alpha-quartz silicon(IV) oxide, (H_{i}–S_{O}) defect complex, charge 0, spin 1/2, about C1 symmetry, nucleus: O with 2 Si at 1.61 Å, 2.57 Å from the atom with the most spin by HSE06 (remark: this charge is never the stable one) => oxygen-17 hyperfine interaction tensor eigenvalue closest to zero -4.08 MHz, ¹⁷O HFC principal value Aii (second largest in magnitude) -4.13 MHz, oxygen-17 hyperfine interaction tensor eigenvalue farthest from zero -13.9 MHz, A_iso^core(¹⁷O) 2.33 MHz
Ta(NMe2)5 adsorbed on fluorinated rutile TiO2(110), with 5.2 terminal F and 5.2 bridging F per nm², coverage 0.87 per nm², reacted: TaC10H30N5F (with F from the surface, unbound), 1 N-N bond formed by rev-vdW-DF2//r²SCAN+rVV10 (remark: not checked against measurements; electrons probably enter the slab's conduction band, so it's sensitive to the cell and method; depends on the slab's thickness; the surface is metastable, as it has a lower form; other products may be lower) => adsorption energy with surface reaction, referenced to the gas-phase molecule (exothermic negative) -1.70 eV
hydroxylated monoclinic HfO2(001), with 7.6 bridging OH per nm², surface Hf atom (bonded to 6 O, and to O of the adsorbate; 1.0 Å below the adsorbate-free surface's top heavy atom) beside the adsorbed product of the step O-Hf(C5H5)(NMe2)2* + H2O → O-Hf(C5H5)(NMe2)(OH)* + HNMe2 (earlier: HfCp(NMe2)3 binds at O-H and loses NMe2 as HNMe2), coverage 0.95 per nm² by HSE06 ΔSCF on r²SCAN+rVV10 geometries (remark: its lab check passed, but had no case like this; its calibration, in a metal, may not carry over; the product may have lower forms; less sure for a transition metal in a compound) => Hf 4f7/2 core-level binding energy (CLBE, from the surface's pre-adsorption vacuum level, aligned to one measured peak) 21.44 eV
amorphous Ga-Zn oxide (Ga:Zn = 2:1), O atom (of a hydroxyl; neighbours Ga at 1.85 Å (which has 4 O), Ga at 1.87 Å (4 O); H at 1.053 Å; 1.05 Å from the defect) at interstitial H (charge +1; as a hydroxyl; nearest metals Ga at 2.2 Å, Ga at 2.4 Å, Ga at 2.6 Å, Ga at 3.1 Å and Zn at 3.3 Å) by r²SCAN ΔSCF (remark: a learned potential made the glass; without the cell's charged background, about 0.2 eV higher per unit of positive charge) => O 1s chemical shift in binding energy, referenced to the average of all O sites in the defect-free film 1.14 eV
amorphous 1:2:1 indium-gallium-zinc oxide, O atom (bonded to 2 Ga and 2 Zn; 3.68 Å from the defect) at an O vacancy (charge 0; the missing O was bonded to 2 Ga and 2 Zn; nearest metals Ga at 1.3 Å, Zn at 1.8 Å, Zn at 2.0 Å, Ga at 2.4 Å and Ga at 3.2 Å) by HSE06 on r²SCAN geometries (remark: such values missed their lab check; a learned potential made the glass; includes a lasting rearrangement of the glass) => ¹⁷O NMR quadrupolar coupling parameter C_Q 3.33 MHz
initially bare monoclinic WO3(001), after replacing 1.8 O per nm² by S, reaction O(surface) + H2S(g) → S(surface) + H2O(g), 1.08 nm² cell by rev-vdW-DF2//r²SCAN+rVV10 (remark: not checked against measurements) => mean ΔE_rxn from zero up to this coverage 0.09 eV, mean ΔE_rxn from 0.9 nm⁻² up to this coverage 0.09 eV
amorphous 3:2:1 indium-gallium-zinc oxide, Ga atom (with a share of the trapped electrons; neighbours O at 1.89, 1.93 and 1.93 Å; nearest metal Zn at 2.51 Å; 1.71 Å from the defect) at an O vacancy (charge 0; the missing O was bonded to 1 Ga and 3 Zn; nearest metals Zn at 1.6 Å, Ga at 1.7 Å, Zn at 2.3 Å, Zn at 2.5 Å and In at 3.2 Å) by r²SCAN (remark: such values missed their lab check; a learned potential made the glass) => ⁷¹Ga quadrupole coupling constant (C_Q) -15.0 MHz, asymmetry ηQ of the quadrupole coupling tensor 0.43
monoclinic ZrO2 (P21/c), threefold O site by HSE06 => smallest eigenvalue of the on-site force-constant matrix of O 4.7 eV/Å², intermediate principal value of the onsite force-constant tensor Φii of the oxygen atom 14.0 eV/Å², maximum principal value of the onsite force-constant tensor Φii of the oxygen atom 24.1 eV/Å²
alpha-quartz GeO2 (P3121), Si on Ge's site, charge 0, C2 symmetry, local vibrational mode: the 5th highest of 10, in a phonon gap by r²SCAN => fractional contribution of the defect's silicon atom to the kinetic energy of the mode 0.34, fractional contribution to the mode's kinetic energy from the larger contributor of 2 oxygen atoms 1.62 Å from the defect's silicon 0.16, fraction of the mode's kinetic energy on an O atom 1.62 Å from the defect's Si (smaller fraction of 2 such atoms) 0.15, fractional contribution to the mode's kinetic energy from the larger contributor of 2 oxygen atoms 1.63 Å from the defect's silicon 0.10, fraction of the mode's kinetic energy on an O atom 1.63 Å from the defect's Si (smaller fraction of 2 such atoms) 0.07, largest single-atom fractional contribution to the kinetic energy of the mode among 4 nearby germanium atoms 0.04
osmium monosilicide (Pm-3m, No. 221), unsupported 0.21-nm-thick nanosheet with (110) faces, made, 1 monolayer by r²SCAN (remark: magnetic here, unlike the bulk, perhaps spuriously) => N(EF) 0.661 states/(eV atom)
reaction Cr(CO)4(N2)(g) + e⁻ → Cr(CO)4⁺(g) + N2(g) + 2e⁻ by ωB97M-V//ωB97X-D3(BJ) (remark: far from the other functionals; a ground state's spin is unsure) => thermochemical threshold Eth(0 K) 7.05 eV
indium zinc oxide (amorphous, 2 In per 1 Zn), O atom (bonded to 3 In and 1 Zn at 1.93 to 2.23 Å), pristine, quenched model 6 by HSE06 on r²SCAN geometries (remark: such values missed their lab check; a learned potential made the glass) => ¹⁷O NMR quadrupolar coupling parameter C_Q 1.91 MHz
Pca2₁ ZrO2 with Y on 6.25% and Mo on 3.12% of the cation sites, zero stress, single Zr29Y2MoO64 SQS, single domain, axis 1 ∥ long axis, axis 3 ∥ P (fluorite reference) by PBEsol (remark: not checked against measurements) => piezoelectric charge constant d33 -2.8 pm/V, piezoelectric charge constant d31 -3.9 pm/V, piezoelectric charge constant d32 -3.2 pm/V, piezoelectric charge constant d15 -3.6 pm/V, piezoelectric charge constant d24 10.3 pm/V, substrate-clamped piezoelectric response d33,f along c -5.00 pm/V
a-Ta2O5 with 4.7 surface OH sites per nm², etch step *Ta + *OH + HF(g) + NH3(g) → *Ta-F + H2O(g) + NH3(g) (HF turning OH into H2O, with NH3 as the proton's relay), at a site with one Ta that starts bonded to O at 1.88, O at 1.89, O at 1.90, O at 1.91 and O at 2.05 Å, 1.27 nm² cell by HSE06-D3(BJ)//r²SCAN+rVV10 (remark: one patch of a glass that a learned potential made; the surface is metastable, as it has a lower form) => calculated electronic gap of the starting thin slab model, counting surface states 4.80 eV, highest occupied orbital energy of the initial slab on the absolute vacuum scale -7.42 eV, slab conduction band minimum (CBM) including surface states, relative to vacuum, before reaction -2.62 eV, calculated HOMO–LUMO gap of the thin slab after the step (including surface states, any gaseous product removed) 4.78 eV, E_HOMO − E_vac of the slab (after the step, any gaseous product desorbed) -7.83 eV, lowest unoccupied eigenvalue of the reacted slab, referenced to the vacuum level, with no gas-phase products present -3.05 eV
CCHCHCHC* → CCHCHCC* + H* on Al-precovered Al/Ir-terminated IrAl(110) (15.6 Al/nm²), cell cross-section 1.02 nm^2 by RPBE//rev-vdW-DF2 (remark: not checked against measurements; the surface itself rearranges) => reaction energy for separately adsorbed reactants and products 1.00 eV
indium gallium oxide (amorphous, 1 In per 5 Ga), O atom (bonded to 1 In and 2 Ga; 3.76 Å from the defect) at an O vacancy holding one H (charge -1; as H on metal; the missing O was bonded to 1 In and 2 Ga; nearest metals Ga at 1.3 Å, Ga at 1.8 Å, In at 2.4 Å, Ga at 3.1 Å and Ga at 3.6 Å) by HSE06 on r²SCAN geometries (remark: such values missed their lab check; a learned potential made the glass; the structure isn't a minimum in HSE06; it may ionize in a larger cell; metals trap two of the electrons, and in HSE06 such forms are almost never as stable as charge +1) => ¹⁷O NMR quadrupolar coupling parameter C_Q 4.60 MHz
GaAs(110) + 11.8 F/nm² (adsorbed on the bare surface), reaction F(g) → F(surface), 1.35 nm^2 surface supercell by HSE06//r²SCAN+rVV10 (remark: r2SCAN+rVV10 missed its lab check on metals; a rebuilt layer, which a real surface needn't reach) => mean ΔE_rxn from zero up to this coverage -4.11 eV
Rh atom inserted into amorphous Sc2O3, most stable site in each amorphous cell, cell-averaged by r²SCAN+rVV10 on r²SCAN geometries (remark: not checked against measurements; a learned potential made the glass) => (2+/3+) defect level above the top of the valence band 1.54 eV, (+/2+) defect level above the top of the valence band 1.81 eV, (0/+) defect level above the top of the valence band 2.73 eV, (−/0) defect level above the top of the valence band 2.77 eV
carborundum (P63mc, No. 186), Mo_Si at the C core of the vacancy-type Frank partial, 4H polytype, b = 1/4[0001], line direction ⟨11-20⟩, fault plane (0001), lowest-energy core found, one defect every 12.3 Å along the line by dielectric-dependent r²SCAN hybrid on r²SCAN geometries (remark: the same calculation in r2SCAN missed its lab check in Si) => binding energy to the dislocation in charge state 0 (positive = attractive) 2.34 eV
clean Ru(0001), band of the skeletal bend at C bonded to O and W (mixed with the skeletal bend at C bonded to O, two Ru and W; skeletal bend at W bonded to five C and four Ru; the lower in wavenumber of 2 such; 2 modes per cell) at the reacting site before the step W(CO)5* → W(CO)4* + CO* (earlier: W(CO)6 dissociates at its bond to CO), supercell cross-section 1.0 nm² by PBEsol (remark: not checked against measurements) => infrared intensity I⊥ (per cell, field perpendicular to the surface plane) 0.5 km/mol
ordered Hf0.5Zr0.5O2 (P-1, No. 2), Re_{Zr} center, atomically ordered alloy, growth limit most favourable to defect formation, rhenium and zirconium chemical potentials of 0 and -6.31 eV, respectively, measured from the elements by r²SCAN with HSE06 band edges (remark: not checked against measurements) => defect formation energy of the +3 charge state for EF at the valence band edge -4.86 eV, defect formation energy of the +2 charge state for EF at the valence band edge -3.50 eV, defect formation energy of the +1 charge state for EF at the valence band edge -1.60 eV, defect formation energy of the 0 charge state for EF at the valence band edge 1.40 eV, defect formation energy of the -1 charge state for EF at the valence band edge 5.93 eV, defect formation energy of the -2 charge state for EF at the valence band edge 10.57 eV
diamond-cubic Ge (Fd-3m), Si on Ge's site next to interstitial Li, at the measured lattice, charge +1, C2v symmetry, local vibrational mode: the highest of 6, shared by the defect's Si and Li by HSE06 => ω_harm (64-site cell, 1 k-point) 410 1/cm
*CH3CHCH → *CH2CHCH + *H on Mo5Si3(110) (Si-terminated) by r²SCAN+rVV10//rev-vdW-DF2 (remark: not checked against measurements) => reaction energy for separately adsorbed reactants and products -0.15 eV
alpha-aluminum(III) oxide, Pb_{Al} center, charge 0, spin 1/2, about C3 symmetry, nucleus: O with 3 Al at 1.81 to 1.94 Å and 1 Pb at 2.10 Å, 2.1 Å from the atom with the most spin, mean of 3 alike by r²SCAN on HSE06 geometries => electric quadrupole interaction constant eQV_zz/h of O-17 1.90 MHz, spin density integrated over the atom's Voronoi cell 0.155 electrons